| crystal | space group | functional | remark | result |
|---|---|---|---|---|
| BaCa5HfO8 | Immm, #71 | HSE06 | - | ω_max(Γ) of the simulation cell 612.4 cm^-1; alloy formation enthalpy from the Fm-3m parent compounds Ba6HfO8 and Ca6HfO8 58.42 meV atom⁻¹ |
| BaSr2CaTe4 | Cmmm, #65 | HSE06 | - | ω_max(Γ) of the simulation cell 175.1 cm^-1; alloy formation enthalpy from the Cmmm parent compounds Ba3CaTe4 and Sr3CaTe4 -3.925 meV atom⁻¹ |
| delta-Ni2Al3 | - | PET-OMat-S (machine-learned potential) | - | ω_max(Γ) of the simulation cell 376.6 cm^-1 |
| CsCdHgGaSe4 | C2 | SevenNet-0 (machine-learned potential) | - | ω_max(Γ) of the simulation cell 221.9 cm^-1 |
| Sr3MgO4 | Cmmm, #65 | PBEsol | - | ω_max(Γ) of the simulation cell 492.9 cm^-1 |
| Ba2S3 | Cmc2_1, #36 | PBEsol | - | ω_max(Γ) of the simulation cell 401.5 cm^-1 |
| InP | P4_2/mnm, #136 | PBEsol | - | ω_max(Γ) of the simulation cell 342.1 cm^-1 |
| HgZnSeS | Cc, #9 | HSE06 | - | ω_max(Γ) of the simulation cell 298.5 cm^-1; alloy formation enthalpy from the I-42d parent compounds HgZnS2 and HgZnSe2 4.030 meV atom⁻¹ |
| La2Pb2S3OCl2 | Pm, #6 | r2SCAN | - | ω_max(Γ) of the simulation cell 427.5 cm^-1 |
| Sn3ZnSeTe3 | Amm2, #38 | r2SCAN | - | ω_max(Γ) of the simulation cell 160.0 cm^-1 |
| Cu2ZnIn2Se4S | Cm, #8 | r2SCAN | - | ω_max(Γ) of the simulation cell 317.8 cm^-1; alloy formation enthalpy from the Cm parent compounds Cu2ZnIn2S5 and Cu2ZnIn2Se5 0.923 meV atom⁻¹ |
| Al3InN2PAs | Pmm2 | MACE-MPA-0 (machine-learned potential) | doubtful: it relaxed to a cell whose proportions differ from the given one's by over 8% | ω_max(Γ) of the simulation cell 579.3 cm^-1; alloy formation enthalpy from the Pmm2 parent compounds In4N2PAs and Al4N2PAs -3.640 meV atom⁻¹ |
| Pd3PtAg2S6 | P-3m1, #164 | HSE06 | - | ω_max(Γ) of the simulation cell 352.9 cm^-1; alloy formation enthalpy from the P-3m1 parent compounds Pd2AgS3 and Pt2AgS3 -19.51 meV atom⁻¹ |
| YTlSe2 | R-3m, #166 | PBEsol | - | ω_max(Γ) of the simulation cell 197.4 cm^-1 |
| Ti2NbNi | Cmmm | MACE-MPA-0 (machine-learned potential) | - | ω_max(Γ) of the simulation cell 233.0 cm^-1 |
| ZnSe | P4_2/mnm, #136 | vdW-DF3-opt2 | - | ω_max(Γ) of the simulation cell 228.6 cm^-1 |